Simulation summary

With r²SCAN, we obtain for an O atom (bonded to 2 In and 2 Zn; to 2 In and 3 Zn without the defect; 2.82 Å from the defect) at an O vacancy (charge +2; the missing O was bonded to 2 In and 2 Zn; nearest metals Zn at 1.9 Å, In at 2.2 Å, In at 2.3 Å, Zn at 2.6 Å and Ga at 3.2 Å) in amorphous In-Ga-Zn-O (In:Ga:Zn = 5:1:6) (remark: not checked against measurements; a learned potential made the glass; without the cell's charged background, about 0.2 eV higher per unit of positive charge; with the core hole its sign may differ) an initial-state O 1s binding-energy shift (relative to its element's mean in the defect-free film) of -0.07 eV and an initial-state O 1s binding-energy shift (relative to the same atom without the defect) of 0.06 eV.